First-principles data

compound	space group	system	method	remark	result
Cd2SeTe	No. 122	at 1.5 GPa	HSE06	-	frequency of the lowest Γ-point optical mode (negative values denote imaginary frequencies) 38.17 1/cm
Ga2B3As3Sb2	No. 44	-	r²SCAN	-	frequency of the lowest Γ-point optical mode (negative values denote imaginary frequencies) 56.52 1/cm
IrB4	No. 166	-	GGA-PBEsol	-	frequency of the lowest Γ-point optical mode (negative values denote imaginary frequencies) 180.1 1/cm
SrAu2AgGe	No. 44	-	GGA-PBEsol	-	frequency of the lowest Γ-point optical mode (negative values denote imaginary frequencies) 34.54 1/cm
Ti2ZrVGe2	P-4m2	-	HSEsol	-	frequency of the lowest Γ-point optical mode (negative values denote imaginary frequencies) 117.2 1/cm
Na2H2SSe	Pm	-	SevenNet-l3i5 (machine-learned potential)	doubtful: it relaxed to a cell whose proportions differ from the given one's by over 8%	frequency of the lowest Γ-point optical mode (negative values denote imaginary frequencies) 73.96 1/cm
Be3ZnSeTe3	No. 6	+2% biaxial strain in the (100) plane	PET-OMAD-S (machine-learned potential)	-	frequency of the lowest Γ-point optical mode (negative values denote imaginary frequencies) 52.86 1/cm
In7PSb6	No. 119	-	SevenNet-0 (machine-learned potential)	-	frequency of the lowest Γ-point optical mode (negative values denote imaginary frequencies) 23.44 1/cm
Nb5In	P4/mmm	-	GGA-PBEsol	-	frequency of the lowest Γ-point optical mode (negative values denote imaginary frequencies) 88.64 1/cm; phonon-limited in-plane resistivity ρ_ab at 300 K 20.82 μΩ·cm; phonon contribution to the c-axis resistivity at 300 K 43.02 μΩ·cm; electron-phonon mass enhancement parameter λ 0.521; electron mean free path at 300 K 5.012 nm
MgK2ZnF6	No. 225	-	GAM	-	frequency of the lowest Γ-point optical mode (negative values denote imaginary frequencies) 59.20 1/cm; ⟨ε_∞⟩ 2.102; mean long-wavelength refractive index 1.450; birefringence Δn (n_e − n_o) 0.000
VMoNbS6	No. 8	-	r²SCAN+D3(BJ)	-	frequency of the lowest Γ-point optical mode (negative values denote imaginary frequencies) 122.8 1/cm
RbK2NaBr4	No. 10	+3% biaxial strain in the (001) plane	GGA-PBEsol	-	frequency of the lowest Γ-point optical mode (negative values denote imaginary frequencies) 35.60 1/cm; ⟨ε_∞⟩ 2.654; mean long-wavelength refractive index 1.629